Computed values

| Formula | Case | Method | Remark | Result |
|---|---|---|---|---|
| ZrCp(NMe2)3 adsorbed on bare Ru(0001) | coverage 0.99 × 10¹⁴ cm⁻², molecular state | rev-vdW-DF2 | - | shortest N_ads–Ru_surf bond distance 2.20 Å |
| dissociative electron attachment to gas-phase WCl2(NH2) yielding WCl(NH2)⁻ + Cl | - | B2GP-PLYP-D3(BJ)//ωB97X-D3(BJ) | not checked against measurements | minimum energy thermochemically required for the reaction at 0 K 3.38 eV |